| formula | space group | system | theory | remark | γ_surf [J/m^2] |
|---|---|---|---|---|---|
| YTh2MnC3 | P4/mmm | (211) surface | r2SCAN | - | 1.22 |
| Cs2Cd3S6 (001) surface | C2/c | - | r²SCAN+rVV10 | perhaps lowered by a distortion | 0.32 |